Calculated properties

[r2SCAN+rVV10] Nb3TeI7 (P63mc): field gradient Vzz (Nb) = -8.84 ×10²¹ V/m², field gradient's asymmetry (Nb) = 0.00, quadrupole coupling size (Nb) = 68.4 MHz, highest NQR line (Nb) = 11.4 MHz, field gradient Vzz (Te) = -4.55 ×10²¹ V/m², field gradient's asymmetry (Te) = 0.00
[DFT-r2SCAN] tetragonal Bi1 Mg1 Zr1 (P4/nmm): field gradient Vzz (Mg) = -1.38 ×10²¹ V/m², field gradient's asymmetry (Mg) = 0.00, quadrupole coupling size (Mg) = 6.63 MHz, highest NQR line (Mg) = 1.99 MHz, field gradient Vzz (Zr) = 2.87 ×10²¹ V/m², field gradient's asymmetry (Zr) = 0.00
[DFT-r2SCAN] orthorhombic Ge1 Pr1 Rh1 (Pnma): field gradient Vzz (Rh) = 7.36 ×10²¹ V/m², field gradient's asymmetry (Rh) = 0.25, field gradient Vzz (Ge) = 4.29 ×10²¹ V/m², field gradient's asymmetry (Ge) = 0.15, quadrupole coupling size (Ge) = 20.3 MHz, highest NQR line (Ge) = 3.38 MHz
[r2SCAN+rVV10] triclinic C6H4AgN3O3 (P-1): field gradient Vzz (Ag) = 11.6 ×10²¹ V/m², field gradient's asymmetry (Ag) = 0.82